First-principles data

We ran r2SCAN+rVV10 on the ligand transfer F* + Si(CH3)4 → CH3* + SiF(CH3)3, which hands CH3 to a top Ga atom (originally bonded to 3 N and 3 F) on GaN(0001) with 75 % F coverage relative to top-layer Ga (1.40 nm² cell) (remark: the polar slab has an unscreened field) and found that its q_Bader(Ga, reacting atom) at the TS is 1.57 e, its q_Bader(F, reacting atom) at the TS is -0.78 e, its q_Bader(Si, reacting atom) at the TS is 2.84 e and its q_Bader(C, reacting atom) at the TS is -0.47 e.